{"compound": "Al4CaCu", "space_group": "Cmcm, No. 63", "method": "r2SCAN+rVV10", "density [g/cm³]": 3.30, "energy relative to competing phases [meV per atom]": 22, "cohesive energy (E_coh) [eV atom⁻¹]": 3.83, "Fermi-level density of states [per eV per atom]": 0.24}
{"compound": "Mn3Si", "space_group": "Pm-3n, No. 223", "method": "r2SCAN meta-GGA", "density [g/cm³]": 6.28, "energy relative to competing phases [meV per atom]": 111, "cohesive energy (E_coh) [eV atom⁻¹]": 3.76, "Fermi-level density of states [per eV per atom]": 0.64, "lab value": "Mn3Si (low temperature form, Fm-3m): density = 6.71 g/cm³ (pycnometry)"}